{"formula": "α-cristobalite SiO2", "sg": "P41212", "xc": "DFT (r2SCAN)", "formation energy from the elements [eV/atom]": -3.0, "experiment": "formation enthalpy = -909.5 kJ/mol (α-cristobalite, 298 K)"}